Computed values

PBEsol at r²SCAN's lattice predicts that a Cd-for-In substitution next to a N-for-P substitution (Cd(In)–N(P)) in cubic indium(III) phosphide (F-43m, #216) (charge -1, C3v symmetry, local vibrational mode: the highest of 2, 2-fold degenerate) has a harmonic wavenumber for a supercell of 64 lattice sites with single-k-point sampling of 471 cm⁻¹.